Calculated properties

crystal  case  functional  remark  vertical level above valence band of amorphous HfO2 (charge +1 to +2) [eV]  relaxation energy after the vertical transition (charge +1 to +2) [eV]  mass-weighted displacement ΔQ between the charge states (+2/+1) [amu^½ Å]
near-interfacial V_O in an amorphous HfO2/Al2O3 bilayer, both layers amorphous  distance to interface 1 = 1.9 Å, in a-Al2O3, Al coordination number 3  HSE06  one site in one model; a metastable level; not converged with the cell's size; a lower structure may be missing; this method missed its lab check; includes rebonding  1.18  3.14  12.8